First-principles data

crystal  space group  system  theory  remark  result
Nb4C5  I4/m  -  MACE-MPA-0 (machine-learned potential)  -  E$_{f}$ -0.07 eV/atom
SrAg2SnS4  I222  -  MS0  -  volume 24.6 Å³/atom
monoclinic Ge$_{3}$Nb$_{2}$Zr$_{2}$  C2/m, monoclinic  +1.5% biaxial strain in the (001) plane  DFT-HSE06  -  theoretical energy band gap 0.00 eV
tetragonal Ag$_{3}$Au$_{5}$Nb$_{4}$  I4mm, tetragonal  -  MACE-MPA-0 (machine-learned potential)  without LO-TO splitting  maximum zone-center phonon frequency (no LO-TO splitting) 195 cm⁻¹
cubic CaSe$_{3}$Si  Pm$\bar{3}$m, cubic  -  HISS  -  bulk modulus B$_{0}$ 66 GPa
hexagonal Kr  P6$_{3}$/mmc, hexagonal  -  MVS  -  median optical transition energy 14.67 eV
rhombohedral Ca$_{2}$Rh$_{3}$Zn  R$\bar{3}$m, rhombohedral  -  DFT-HSE06  -  electronic DOS in a window of about ±0.2 eV centered on the Fermi energy 0.293 states/eV per atom
trigonal Co$_{10}$NbW  P312, trigonal  at 1.5 GPa  DFT-r2SCAN  -  magnetic moment per atom 1.15 μ_B/atom
tetragonal Cd$_{2}$Ga$_{2}$Y  I4/mmm, tetragonal  -  PET-OMat-S (machine-learned potential)  -  volume 22.4 Å³/atom
tetragonal Au$_{6}$MgTa  P4/mmm, tetragonal  -  DFT-HSE06  -  bulk modulus B$_{0}$ 140 GPa
CaYPd2Sn2  P-3m1  -  PET-MAD-S 1.6 (machine-learned potential)  -  G$_{Hill}$ 34.47 GPa; E$_{VRH}$ 86.82 GPa; C$_{11}$ 157.9 GPa; C$_{12}$ 77.72 GPa; C$_{13}$ 28.06 GPa; C$_{33}$ 55.83 GPa
cubic GaGdO$_{3}$  Pm$\bar{3}$m, cubic  -  TPSSh  doubtful: the result may have an error that comes from the set-up or the analysis  photon energy at which the absorption coefficient reaches 10 μm⁻¹ 4.473 eV; reflectivity at 589 nm 13.32 %; real refractive index (589 nm) 2.150; real refractive index (193 nm) 2.513; optical extinction coefficient at a wavelength of 193 nm 0.226
rhombohedral C$_{2}$Ge$_{2}$Si$_{3}$  R3m, rhombohedral  at 3 GPa  DFT-r2SCAN  -  relative volume change -2.486 %
Rb2InAsBr6  R-3, rhombohedral  -  DFT-HSE06  -  crystallographic density D$_{x}$ 3.808 g/cm3; average nearest-neighbor distance 2.888 Å; lattice parameter a 8.134 Å; cell length c 19.18 Å; average nearest-neighbor distance at the 6-coordinate As site 2.660 Å
Al2TeS4  C2/m  -  PET-OMat-S+D3(BJ) (machine-learned potential)  -  lowest zone-centre optic mode frequency (negative when imaginary) 61.20 cm⁻¹
monoclinic ordered Sn$_{0.5}$Ge$_{0.5}$S$_{0.5}$Te$_{0.5}$  Pm, monoclinic  +3% uniaxial strain along [010], other dimensions held  vdW-DF-C09  -  hole effective mass (harmonic mean over directions) 0.264 m_e